{"compound": "AsSb", "space_group": "R-3m, No. 166", "method": "r2SCAN+D4", "net magnetization [μB/atom]": 0.00}
{"compound": "Ag11Au5Te8", "space_group": "C2, No. 5", "method": "HSE06", "calculated VBM–CBM gap [eV]": 0.53}